When a neutral native carbon interstitial in 2H graphite (carbon) (48-atom cell, chemical potentials of the pure elements) is calculated with r²SCAN+rVV10 (remark: doubtful: it includes the strain energy of another functional's geometry), the E<sub>f</sub> is 7.29 eV.

We ran vdW-DF2 on neutral selenium on the tin site (site 3 of 4) in triclinic Sn<sub>2</sub>S<sub>2</sub>SeTe [P1] (24-atom cell, chemical potentials of the pure elements) (remark: doubtful: it includes the strain energy of another functional's geometry) and found that its E<sub>f</sub> is 1.31 eV.